r2SCAN predicts that ScB3O6 (Ibam) has a formation energy of -2.8 eV/atom. vdW-DF3-opt2 predicts that Ta2Te (#129) has a formation energy of -0.2 eV/atom. r2SCAN+rVV10 predicts that Ca5Ge3 (#140) has a formation energy of -0.7 eV/atom. r2SCAN+rVV10 gives Hg3BeSe4 (#215) a formation energy of -0.4 eV/atom.